Calculated properties

Task: estimate the MACE-MPA-0 (machine-learned potential) result for intermetallic NbMoPt₂ (space group Pm) (ε_biax = +2% in the (001) plane).
Answer: strain energy 11.90 meV per atom and ⟨σ_∥⟩ (tension positive) 5.779 GPa

Task: estimate the RPBE result for Zn6O4SeS (space group P-3m1) (remark: doubtful: it includes the strain energy of another functional's geometry).
Answer: formation energy -0.70 eV atom⁻¹